DFT results

compound & case & functional & remark & surface energy γ relative to the bulk crystal and gas-phase H$_{2}$ [J/m²] \\
\hline
3C-SiC(110) slab & H-passivated thin film, t = 9.3 Å & DFT (r2SCAN) & doubtful: it includes the strain energy of another functional's geometry & -0.045 \\
Ge-IV(110) slab & H-passivated thin film, t = 7.5 Å & SevenNet-0 (machine-learned potential) & - & 0.105 \\